Relaxed structures from a DFT study of CHCCHCCH adsorbed on Ir(100)

They can include metastable forms and reference structures, such as a clean host or a free molecule. Learned potentials proposed many of the starting structures, and made any amorphous part.

A slab (C5H3Ir80), relaxed in rev-vdW-DF2 with the first 48 atoms held:
88
Lattice="10.9144 0 0 0 10.9144 0 0 0 25" pbc="T T F"
Ir 0 0 6
Ir 2.729 0 6
Ir 5.457 0 6
Ir 8.186 0 6
Ir 0 2.729 6
Ir 2.729 2.729 6
Ir 5.457 2.729 6
Ir 8.186 2.729 6
Ir 0 5.457 6
Ir 2.729 5.457 6
Ir 5.457 5.457 6
Ir 8.186 5.457 6
Ir 0 8.186 6
Ir 2.729 8.186 6
Ir 5.457 8.186 6
Ir 8.186 8.186 6
Ir 1.364 1.364 7.929
Ir 4.093 1.364 7.929
Ir 6.822 1.364 7.929
Ir 9.55 1.364 7.929
Ir 1.364 4.093 7.929
Ir 4.093 4.093 7.929
Ir 6.822 4.093 7.929
Ir 9.55 4.093 7.929
Ir 1.364 6.822 7.929
Ir 4.093 6.822 7.929
Ir 6.822 6.822 7.929
Ir 9.55 6.822 7.929
Ir 1.364 9.55 7.929
Ir 4.093 9.55 7.929
Ir 6.822 9.55 7.929
Ir 9.55 9.55 7.929
Ir 0 0 9.859
Ir 2.729 0 9.859
Ir 5.457 0 9.859
Ir 8.186 0 9.859
Ir 0 2.729 9.859
Ir 2.729 2.729 9.859
Ir 5.457 2.729 9.859
Ir 8.186 2.729 9.859
Ir 0 5.457 9.859
Ir 2.729 5.457 9.859
Ir 5.457 5.457 9.859
Ir 8.186 5.457 9.859
Ir 0 8.186 9.859
Ir 2.729 8.186 9.859
Ir 5.457 8.186 9.859
Ir 8.186 8.186 9.859
Ir 1.353 1.375 11.815
Ir 4.083 1.36 11.807
Ir 6.813 1.37 11.828
Ir 9.549 1.364 11.818
Ir 1.361 4.095 11.816
Ir 4.095 4.079 11.817
Ir 6.827 4.096 11.81
Ir 9.554 4.101 11.811
Ir 1.356 6.821 11.824
Ir 4.099 6.806 11.807
Ir 6.824 6.817 11.816
Ir 9.557 6.833 11.825
Ir 1.37 9.542 11.812
Ir 4.108 9.542 11.801
Ir 6.827 9.549 11.815
Ir 9.56 9.547 11.825
Ir 8.173 0.002 13.632
Ir 8.188 2.745 13.64
Ir 10.901 2.759 13.633
Ir 2.732 5.431 13.631
Ir 5.464 5.446 13.635
Ir 8.188 5.46 13.635
Ir 10.908 5.473 13.644
Ir 2.772 8.116 13.616
Ir 5.473 8.182 13.637
Ir 8.18 8.186 13.64
Ir 5.459 0.035 13.717
Ir 2.7 2.749 13.722
Ir 5.442 2.717 13.717
Ir 2.813 10.748 13.709
Ir 10.811 0.101 13.768
Ir 0.037 8.217 13.758
C 3.232 1.36 15.136
C 4.706 1.437 15.186
C 1.317 10.626 15.205
C 0.382 9.562 15.301
C 2.483 0.298 15.805
H 5.223 1.433 16.158
H 10.711 9.42 16.22
H 2.999 10.628 16.577

A slab (C5H3Ir80), relaxed in rev-vdW-DF2 with the first 48 atoms held:
88
Lattice="10.9144 0 0 0 10.9144 0 0 0 25" pbc="T T F"
Ir 0 0 6
Ir 2.729 0 6
Ir 5.457 0 6
Ir 8.186 0 6
Ir 0 2.729 6
Ir 2.729 2.729 6
Ir 5.457 2.729 6
Ir 8.186 2.729 6
Ir 0 5.457 6
Ir 2.729 5.457 6
Ir 5.457 5.457 6
Ir 8.186 5.457 6
Ir 0 8.186 6
Ir 2.729 8.186 6
Ir 5.457 8.186 6
Ir 8.186 8.186 6
Ir 1.364 1.364 7.929
Ir 4.093 1.364 7.929
Ir 6.822 1.364 7.929
Ir 9.55 1.364 7.929
Ir 1.364 4.093 7.929
Ir 4.093 4.093 7.929
Ir 6.822 4.093 7.929
Ir 9.55 4.093 7.929
Ir 1.364 6.822 7.929
Ir 4.093 6.822 7.929
Ir 6.822 6.822 7.929
Ir 9.55 6.822 7.929
Ir 1.364 9.55 7.929
Ir 4.093 9.55 7.929
Ir 6.822 9.55 7.929
Ir 9.55 9.55 7.929
Ir 0 0 9.859
Ir 2.729 0 9.859
Ir 5.457 0 9.859
Ir 8.186 0 9.859
Ir 0 2.729 9.859
Ir 2.729 2.729 9.859
Ir 5.457 2.729 9.859
Ir 8.186 2.729 9.859
Ir 0 5.457 9.859
Ir 2.729 5.457 9.859
Ir 5.457 5.457 9.859
Ir 8.186 5.457 9.859
Ir 0 8.186 9.859
Ir 2.729 8.186 9.859
Ir 5.457 8.186 9.859
Ir 8.186 8.186 9.859
Ir 1.353 1.376 11.802
Ir 4.089 1.373 11.797
Ir 6.83 1.358 11.821
Ir 9.541 1.359 11.823
Ir 1.37 4.102 11.823
Ir 4.087 4.109 11.82
Ir 6.821 4.092 11.82
Ir 9.551 4.092 11.816
Ir 1.371 6.813 11.821
Ir 4.1 6.834 11.826
Ir 6.83 6.813 11.811
Ir 9.551 6.822 11.82
Ir 6.809 9.543 11.826
Ir 1.355 9.554 11.797
Ir 4.091 9.552 11.8
Ir 9.534 9.556 11.82
Ir 0.006 0.006 13.634
Ir 2.708 0.02 13.625
Ir 5.409 0.056 13.619
Ir 0.003 2.726 13.634
Ir 2.722 2.723 13.634
Ir 5.452 2.722 13.624
Ir 8.193 2.71 13.645
Ir 0.019 5.45 13.645
Ir 8.211 5.433 13.63
Ir 0.006 8.191 13.624
Ir 2.673 8.234 13.619
Ir 2.75 5.494 13.748
Ir 8.149 10.893 13.748
Ir 5.545 5.367 13.758
Ir 8.277 8.098 13.758
Ir 5.317 8.326 13.778
C 5.128 6.773 15.208
C 6.87 8.514 15.207
C 4.073 5.833 15.296
C 7.809 9.57 15.296
C 5.787 7.856 15.879
H 3.937 5.24 16.211
H 8.402 9.706 16.211
H 5.287 8.356 16.717

A slab (C5H3Ir80), relaxed in rev-vdW-DF2 with the first 48 atoms held:
88
Lattice="10.9144 0 0 0 10.9144 0 0 0 25" pbc="T T F"
Ir 0 0 6
Ir 2.729 0 6
Ir 5.457 0 6
Ir 8.186 0 6
Ir 0 2.729 6
Ir 2.729 2.729 6
Ir 5.457 2.729 6
Ir 8.186 2.729 6
Ir 0 5.457 6
Ir 2.729 5.457 6
Ir 5.457 5.457 6
Ir 8.186 5.457 6
Ir 0 8.186 6
Ir 2.729 8.186 6
Ir 5.457 8.186 6
Ir 8.186 8.186 6
Ir 1.364 1.364 7.929
Ir 4.093 1.364 7.929
Ir 6.822 1.364 7.929
Ir 9.55 1.364 7.929
Ir 1.364 4.093 7.929
Ir 4.093 4.093 7.929
Ir 6.822 4.093 7.929
Ir 9.55 4.093 7.929
Ir 1.364 6.822 7.929
Ir 4.093 6.822 7.929
Ir 6.822 6.822 7.929
Ir 9.55 6.822 7.929
Ir 1.364 9.55 7.929
Ir 4.093 9.55 7.929
Ir 6.822 9.55 7.929
Ir 9.55 9.55 7.929
Ir 0 0 9.859
Ir 2.729 0 9.859
Ir 5.457 0 9.859
Ir 8.186 0 9.859
Ir 0 2.729 9.859
Ir 2.729 2.729 9.859
Ir 5.457 2.729 9.859
Ir 8.186 2.729 9.859
Ir 0 5.457 9.859
Ir 2.729 5.457 9.859
Ir 5.457 5.457 9.859
Ir 8.186 5.457 9.859
Ir 0 8.186 9.859
Ir 2.729 8.186 9.859
Ir 5.457 8.186 9.859
Ir 8.186 8.186 9.859
Ir 1.359 1.362 11.811
Ir 4.088 1.365 11.834
Ir 6.823 1.354 11.83
Ir 9.543 1.371 11.832
Ir 1.371 4.094 11.821
Ir 4.089 4.09 11.796
Ir 6.845 4.069 11.796
Ir 9.56 4.092 11.83
Ir 1.362 6.824 11.814
Ir 4.078 6.837 11.812
Ir 6.825 6.826 11.796
Ir 9.549 6.826 11.834
Ir 6.821 9.543 11.821
Ir 1.361 9.553 11.806
Ir 4.09 9.553 11.814
Ir 9.552 9.556 11.811
Ir 0.012 2.728 13.641
Ir 5.566 5.349 13.633
Ir 0.025 5.462 13.643
Ir 0.008 8.2 13.64
Ir 2.712 8.202 13.637
Ir 0.001 10.913 13.636
Ir 2.714 10.906 13.64
Ir 5.452 10.889 13.643
Ir 8.186 10.902 13.641
Ir 2.736 2.748 13.723
Ir 5.415 2.711 13.713
Ir 8.184 2.731 13.653
Ir 2.703 5.494 13.729
Ir 8.204 5.499 13.713
Ir 5.421 8.211 13.729
Ir 8.167 8.178 13.722
C 4.107 4.971 15.135
C 5.944 6.808 15.135
C 4.017 3.492 15.187
C 7.422 6.897 15.187
C 5.253 5.661 15.732
H 4.021 2.98 16.162
H 7.934 6.894 16.162
H 5.857 5.057 16.425
